r2SCAN predicts that LaYAl2 (Amm2, orthorhombic) (at the lattice parameters of LaYGa2) (remark: doubtful: two programs disagree under PBEsol) has a mean distance from the Al site to its 2 nearest neighbours of 2.600 Å.

r2SCAN gives MgAg6Al (P4/mmm) a formation energy of -0.08 eV/atom.

rVV10 gives Zr3SSeTe4 (P3m1, trigonal) a lowest optical phonon at the zone centre (negative if imaginary) of 18.94 cm⁻¹.

PET-MAD-S 1.6+D3(BJ) (machine-learned potential) predicts that Li2InAlTe4 (I-4, tetragonal) has a bulk modulus of 28 GPa.